Simulation summary

Q: What does GFN1-xTB (tight binding) give for monoclinic Ga3AlN4 in Cm, no. 8 (+1.5% uniaxial strain along [001])?
A: The strain-induced change in total energy is 1.281 meV per atom and the uniaxial normal stress (compression negative) is 2.133 GPa.

Q: What does PET-OMAD-S (machine-learned potential) give for CsLaS2 in R-3m (+3% biaxial strain in the (0001) plane)?
A: The strain-induced change in total energy is 11.54 meV per atom and the mean biaxial stress (tension positive) is 1.852 GPa.

Task: estimate the MACE-MPA-0 (machine-learned potential) result for ZnAl2O4 spinel (+1.5% biaxial strain in the (001) plane).
Answer: strain-induced change in total energy 3.496 meV per atom and mean biaxial stress (tension positive) 3.751 GPa

Q: What does LDA give for A15 Nb3Sb (-3.6% biaxial strain in the (001) plane)?
A: The strain-induced change in total energy is 62.50 meV per atom and the mean biaxial stress (tension positive) is -16.72 GPa.

Q: What does r2SCAN give for cubic BaTiO3 in Pm-3m (-1.2% uniaxial strain along [110])?
A: The strain-induced change in total energy is 1.757 meV per atom and the uniaxial normal stress (compression negative) is -3.708 GPa.

Q: What does PBE+D3(BJ) give for 1T-SnSe2 (+2% biaxial strain in the (0001) plane, other dimensions held)?
A: The strain-induced change in total energy is 7.571 meV per atom and the mean biaxial stress (tension positive) is 2.416 GPa.

Task: estimate the PET-OMAD-S (machine-learned potential) result for orthorhombic Pd3P in Pnma, no. 62 (-0.8% uniaxial strain along [010]).
Answer: strain-induced change in total energy 0.435 meV per atom and uniaxial normal stress (compression negative) -1.252 GPa

Task: estimate the PET-OMAD-S (machine-learned potential) result for orthorhombic Ba3ZrTi2O9 in Pmm2, no. 25 (+2% uniaxial strain along [001], other dimensions held).
Answer: strain-induced change in total energy 2.747 meV per atom and uniaxial normal stress (compression negative) 3.098 GPa

Task: estimate the PBE result for a nanosheet of SnO2 (-1% uniaxial strain in its plane, at right angles to a shortest lattice vector).
Answer: strain-induced change in total energy 1.212 meV per atom and σ2D (uniaxial, tensile positive) -1.231 N/m

Task: estimate the Stillinger-Weber (force field) result for rhombohedral HgZn4S5 in R3m, no. 160 (+1% uniaxial strain along [1-100]).
Answer: strain-induced change in total energy 0.458 meV per atom and uniaxial normal stress (compression negative) 0.726 GPa

Q: What does PBEsol give for HfO2 in P42/nmc (-1% biaxial strain in the (001) plane)?
A: The strain-induced change in total energy is 4.508 meV per atom and the mean biaxial stress (tension positive) is -6.379 GPa.

Task: estimate the PBE+D3(BJ) result for trigonal InGaSe2 in P3m1, no. 156 (+1.5% biaxial strain in the (0001) plane, other dimensions held).
Answer: strain-induced change in total energy 3.167 meV per atom and mean biaxial stress (tension positive) 1.371 GPa

Q: What does MACE-MPA-0+D3(BJ) (machine-learned potential) give for rhombohedral CaBi2SnO6 in R-3, no. 148 (-0.75% biaxial strain in the (0001) plane)?
A: The strain-induced change in total energy is 1.198 meV per atom and the mean biaxial stress (tension positive) is -1.710 GPa.

Q: What does SevenNet-l3i5 (machine-learned potential) give for trigonal LiCrPBr in P3m1, no. 156 (+3% biaxial strain in the (0001) plane)?
A: The strain-induced change in total energy is 10.70 meV per atom and the mean biaxial stress (tension positive) is 2.950 GPa.

Task: estimate the SevenNet-l3i5 (machine-learned potential) result for tetragonal Cs2AgSbI6 in P4/mmm, no. 123 (+3.6% biaxial strain in the (100) plane, other dimensions held).
Answer: strain-induced change in total energy 13.28 meV per atom and mean biaxial stress (tension positive) 1.145 GPa

Q: What does PET-MAD-S 1.6 (machine-learned potential) give for orthorhombic Co3NiSi8 in Cmmm, no. 65 (-0.8% biaxial strain in the (001) plane)?
A: The strain-induced change in total energy is 1.568 meV per atom and the mean biaxial stress (tension positive) is -2.556 GPa.

Task: estimate the PBEsol result for rhombohedral B2NP in R3m, no. 160 (-1.6% biaxial strain in the (0001) plane).
Answer: strain-induced change in total energy 7.560 meV per atom and mean biaxial stress (tension positive) -8.531 GPa

Q: What does RPBE give for hexagonal La2O2S (+0.75% biaxial strain in the (0001) plane)?
A: The strain-induced change in total energy is 1.052 meV per atom and the mean biaxial stress (tension positive) is 1.109 GPa.

Task: estimate the PET-MAD-S 1.6 (machine-learned potential) result for cubic Y3SiN4Br in P-43m, no. 215 (+4.5% shear strain between [110] and [001]).
Answer: strain-induced change in total energy 5.200 meV per atom and shear stress σs 2.233 GPa

Q: What does PET-OMat-S+D3(BJ) (machine-learned potential) give for CuPt-ordered InAlP2 (+2.25% uniaxial strain along [11-20])?
A: The strain-induced change in total energy is 3.308 meV per atom and the uniaxial normal stress (compression negative) is 2.086 GPa.

Q: What does PET-OMat-S (machine-learned potential) give for rhombohedral NaLiNb2O6 in R3, no. 146 (+1.5% shear strain between [0001] and [11-20])?
A: The strain-induced change in total energy is 0.264 meV per atom and the shear stress σs is 0.443 GPa.

Q: What does MEAM (force field) give for TiN (+3% uniaxial strain along [001])?
A: The strain-induced change in total energy is 14.78 meV per atom and the uniaxial normal stress (compression negative) is 15.90 GPa.

Task: estimate the rigid-ion Morse (force field) result for monoclinic MgZn7O8 in C2/m, no. 12 (+1% biaxial strain in the (001) plane, other dimensions held).
Answer: strain-induced change in total energy 2.465 meV per atom and mean biaxial stress (tension positive) 4.196 GPa

Task: estimate the WC result for tetragonal Sn2SSe in P4/mmm, no. 123 (-1.6% uniaxial strain along [100]).
Answer: strain-induced change in total energy 1.243 meV per atom and uniaxial normal stress (compression negative) -0.803 GPa

Task: estimate the PET-OMat-S (machine-learned potential) result for orthorhombic Fe2PtPdNi4 in Pmmm, no. 47 (-2% biaxial strain in the (001) plane).
Answer: strain-induced change in total energy 7.425 meV per atom and mean biaxial stress (tension positive) -4.756 GPa

Task: estimate the GFN1-xTB (tight binding) result for monoclinic W4SeS7 in Cm, no. 8 (-2.4% biaxial strain in the (100) plane, other dimensions held).
Answer: strain-induced change in total energy 15.47 meV per atom and mean biaxial stress (tension positive) -6.312 GPa

Q: What does Stillinger-Weber (force field) give for zinc-blende ZnS in F-43m (+2% biaxial strain in the (001) plane, other dimensions held)?
A: The strain-induced change in total energy is 7.483 meV per atom and the mean biaxial stress (tension positive) is 2.906 GPa.

Q: What does PET-OMat-S (machine-learned potential) give for monoclinic MgZn2O3 in Cm, no. 8 (+0.8% biaxial strain in the (001) plane)?
A: The strain-induced change in total energy is 1.046 meV per atom and the mean biaxial stress (tension positive) is 1.649 GPa.

Task: estimate the MACE-MPA-0 (machine-learned potential) result for orthorhombic Fe2PtNi in Pmmm, no. 47 (-0.8% biaxial strain in the (010) plane).
Answer: strain-induced change in total energy 1.050 meV per atom and mean biaxial stress (tension positive) -1.664 GPa

Task: estimate the r2SCAN result for CdSeO4 in Cmcm (+2.25% uniaxial strain along [100]).
Answer: strain-induced change in total energy 2.145 meV per atom and uniaxial normal stress (compression negative) 2.138 GPa

Q: What does MACE-MPA-0 (machine-learned potential) give for orthorhombic Fe2RhCo in Cmmm, no. 65 (+1% biaxial strain in the (100) plane)?
A: The strain-induced change in total energy is 1.695 meV per atom and the mean biaxial stress (tension positive) is 2.190 GPa.

Q: What does SevenNet-0 (machine-learned potential) give for tetragonal MgPb in P4/mmm, no. 123 (+3.6% biaxial strain in the (001) plane) (remark: doubtful: it relaxed to a cell whose proportions differ from the given one's by over 8%)?
A: The strain-induced change in total energy is 2.609 meV per atom and the mean biaxial stress (tension positive) is 0.261 GPa.